Computed values

Task: estimate the r²SCAN result for Re6C2N [No. 189].
Answer: net magnetic moment μ 0.00 Bohr magnetons per atom

Q: What does r²SCAN+rVV10 give for the (10-11) surface of Sb7Te [R-3m]?
A: The work function is 4.67 eV.

Task: estimate the a fit to the RPA's screening (on r²SCAN's bands) result for PbAl2O4 [No. 8].
Answer: reciprocal screening length 1.30 Å⁻¹

Q: What does r²SCAN give for Pt3Ge2 [Cmcm]?
A: The density is 14.99 g cm⁻³, the energy above the lowest-energy combination of other phases is 10 meV atom⁻¹, the atomization energy per atom is 5.40 eV/atom and the DOS at the Fermi level is 0.36 per eV per atom.

Q: What does r²SCAN+U give for LiNi3W4O16 [No. 2]?
A: The density is 7.64 g cm⁻³, the energy above the lowest-energy combination of other phases is 38 meV atom⁻¹ and the DOS at the Fermi level is 0.20 per eV per atom.

Q: What does r²SCAN+rVV10 give for Bi4ThO12 [P-31m]?
A: The computed band-gap energy is 1.55 eV.

Q: What does r²SCAN give for LaCdON [No. 166]?
A: The electronic contribution to the dielectric constant from r2SCAN is 6.84.

Task: estimate the r²SCAN result for a CsTa2WTe2S4(1 0 0) slab [No. 38].
Answer: r2SCAN-calculated energy of nondissociative adsorption of H2 -0.07 eV

Q: What does r²SCAN give for CoIr4 [No. 87]?
A: The computed band-gap energy is 0.00 eV.

Task: estimate the r²SCAN+rVV10 result for Hg2Zn3Sn5P10 [No. 43].
Answer: cell volume per atom 23.4 Å^3/atom

Q: What does r²SCAN give for a Zr4SiCN4(10-11) slab [No. 160]?
A: The surface energy σ is 2.22 J m-2.

Task: estimate the r²SCAN result for Li2CdSiSe4 [No. 82].
Answer: density 4.01 g cm⁻³, energy above the lowest-energy combination of other phases 6 meV atom⁻¹ and atomization energy per atom 3.34 eV/atom

Task: estimate the r²SCAN result for Y2Ru2Sn [Immm].
Answer: shear modulus μ 41 GPa and Young's modulus of elasticity 109 GPa

Q: What does r²SCAN give for a Ba3Ca4H12Br2(0001) slab [No. 174]?
A: The surface energy σ is 0.55 J m-2.

Q: What does the study of a defect (r²SCAN, against HSE06's band edges) give for interstitial F in GaAl3O6 [R3]?
A: The mid-gap defect formation energy in the most favourable chemical-potential limit is 4.39 eV and the E_f(F_i) at EF = E_VBM + Eg/2 with μ_F at its elemental value is 1.43 eV.

Task: estimate the r²SCAN+U result for CrGeSbO6 [No. 102].
Answer: enthalpy of formation -1.97 eV/atom

Task: estimate the r²SCAN result for BaMg2PtCu [No. 129].
Answer: density 6.58 g cm⁻³, energy above the lowest-energy combination of other phases 73 meV atom⁻¹, atomization energy per atom 3.45 eV/atom and DOS at the Fermi level 0.50 per eV per atom

Task: estimate the HSE result for CsB4C2N3 [No. 15].
Answer: computed band-gap energy 2.35 eV

Q: What does r²SCAN give for In2W2Mo3O10 [P-1]?
A: The shear modulus μ is 34 GPa and the Young's modulus of elasticity is 87 GPa.

Q: What does r²SCAN give for CdAl2SiP4 [Pmn21]?
A: The density is 3.16 g cm⁻³, the energy above the lowest-energy combination of other phases is 3 meV atom⁻¹ and the atomization energy per atom is 3.82 eV/atom.

Task: estimate the r²SCAN+U result for LiNiVO4 [No. 74].
Answer: shear modulus μ 72 GPa and Young's modulus of elasticity 183 GPa

Q: What does DD-RSH-CAM with spin-orbit coupling give for LiCu3Zr2O6 [No. 12]?
A: The computed bandgap difference (lowest direct − fundamental, DD-RSH-CAM) is 0.17 eV.

Q: What does r²SCAN+U give for Cr8TiSn7As8O48 [No. 5]?
A: The enthalpy of formation is -1.91 eV/atom.

Q: What does r²SCAN give for Ni3CoTe8 [No. 166]?
A: The cell volume per atom is 25.0 Å^3/atom.